DFT results

orthorhombic IrMg4Sr in Pmma was studied in r²SCAN, where its elastic constant (C44) equals 30.6 GPa, its elastic constant (C55) equals 22.3 GPa and its elastic constant (C66) equals 34.3 GPa.